Computed values

According to RPBE-D3(0) on r2SCAN+rVV10 geometries, one F atom on freestanding h-BN monolayer with a V_B defect having its 3 rim sites occupied by substitutional O (remark: barely checked against measurements) has an E(host) + E(free atom) − E(host + atom) at the lowest-energy site of 1.88 eV, an E_ads(½ F₂) at the deepest site of -0.90 eV and a relative stability vs an adatom on the pristine sheet at the deepest site (negative = more stable) of -0.08 eV.

At the HSE06-D3(BJ) on r2SCAN+rVV10 geometries level, one F atom on free-standing graphene with a four-atom hole (one C and its three neighbours) whose 6 rim atoms each carry one H (remark: barely checked against measurements) shows an E(host) + E(free atom) − E(host + atom) at the lowest-energy site of 3.02 eV, an E_ads(½ F₂) at the deepest site of -2.26 eV and a relative stability vs an adatom on the pristine sheet at the deepest site (negative = more stable) of -1.78 eV.

According to RPBE on rescaled r2SCAN geometries, the Cu_Ru-O_i pair in Ru (P6₃/mmc, No. 194) (pair at 1.86 Å in a cell of 96 lattice sites, no bridging host atoms, 3 Ru in the first shell of O) (remark: not checked against measurements; the interaction reaches far, so further shells and periodic images may matter) has a binding energy E_b (positive values indicate an attractive interaction) of 0.162 eV.

At the rev-vdW-DF2 on r2SCAN+rVV10 geometries level, one Si atom on freestanding h-BN monolayer with a 6-atom vacancy cluster (one hexagon) (remark: barely checked against measurements) shows an E(host) + E(free atom) − E(host + atom) at the lowest-energy site of 6.65 eV and a relative stability vs an adatom on the pristine sheet at the deepest site (negative = more stable) of -5.88 eV.

According to r2SCAN+rVV10, an isolated O atom on unsupported monolayer WSe₂ (1H phase) with one upper-surface Se vacancy (remark: barely checked against measurements; a lower site may be missing) has an E(host) + E(free atom) − E(host + atom) at the lowest-energy site of 7.40 eV, an E_ads(½ O₂) at the deepest site of -4.60 eV and a relative stability vs an adatom on the pristine sheet at the deepest site (negative = more stable) of -5.03 eV.

At the PBEsol on rescaled r2SCAN geometries level, the Mo-Ti pair (Mo on Cu's site and Ti on Cu's site) in Cu (Fm-3m) (108-site supercell) (remark: the same calculation in r2SCAN missed its lab check on indium's pairs in Cu and Ag; the interaction reaches far, so further shells and periodic images may matter) shows an E_b of the most stable configuration found (E_b > 0 for attraction) of 0.442 eV.

At the DFT (r2SCAN) level, interstitial H paired with interstitial O in Mo (Im3̄m, No. 229) (108-atom host supercell) (remark: not checked against measurements) shows an E_b of the most stable configuration found (E_b > 0 for attraction) of 0.183 eV.

At the r2SCAN+rVV10 level, single Hf atom on suspended single-layer 1T-TiS₂ with one V_S in the top face (remark: this method missed its lab check; the atom pulls one of the sheet's from its place) shows a depth of the deepest binding site below the free-atom energy (positive if bound) of 6.54 eV, a ΔE_TS for atom permeation, referenced to the gas-phase atom of -5.30 eV, an energy at the most stable site relative to bulk Hf of 0.15 eV, an energy at the through-sheet saddle point with respect to bulk hafnium of 1.39 eV, a lowest-energy-site energy with respect to an adatom on the pristine monolayer of 0.16 eV and a relative energy of the pass-through transition state (zero: adatom on pristine sheet) of 1.39 eV.